1. copper(I) telluride (Cmcm, no. 63): HSE06+D3(BJ) electronic DOS in a window of about ±0.2 eV centered on the Fermi energy 0.306 states/eV per atom